DFT results

We ran HSE06 ΔSCF on r2SCAN+rVV10 geometries on a surface Al atom (bonded to 3 N, and to C of the adsorbate; 1.7 Å below the adsorbate-free surface's top heavy atom; one of 2 alike) beside intact adsorbed AlMe3 on AlN(0001), with three F for every four top Al atoms (coverage 1.00 per nm²) (remark: its lab check passed, but had no case like this; the slab has an unscreened polarization field; the slab's own field lowers the top's lines by roughly 0.55 eV against the substrate's; a bond of the surface opens) and found that its ΔBE(Al 2p3/2) vs. the substrate peak is -0.14 eV.